First-principles data

Q: What does PET-OMat-S (machine-learned potential) give for orthorhombic Hf₂CuNi₅ intermetallic in Pmm2?
A: The average volume per atom is 13.1 Å³ per atom.

Q: What does DFT-r2SCAN give for rhombohedral ordered Zr₀.₅Ti₀.₅PtSi in R3m?
A: The average volume per atom is 17.9 Å³ per atom.

Task: estimate the DFT-r2SCAN result for tetragonal SrIr₄In₆ intermetallic in I4̄2m.
Answer: average volume per atom 22.2 Å³ per atom

Q: What does DFT-PBEsol give for orthorhombic ordered HfTa₂Si₁.₅Ge₀.₅ in Amm2?
A: The average volume per atom is 16.2 Å³ per atom.

Task: estimate the rMS-RPBEl result for monoclinic cesium potassium chromium telluride Cs₂KCr₃Te₆ in C2/m.
Answer: average volume per atom 32.8 Å³ per atom

Q: What does PET-MAD-S 1.6 (machine-learned potential) give for Na2RaSnSe4 in I-42m?
A: The average volume per atom is 31.5 Å³ per atom.

Task: estimate the PET-OMat-S (machine-learned potential) result for orthorhombic Sc₂AgZn intermetallic in Pmma.
Answer: average volume per atom 19.6 Å³ per atom

Q: What does DFT-PBEsol give for VCuAl in P4/nmm?
A: The average volume per atom is 13.1 Å³ per atom.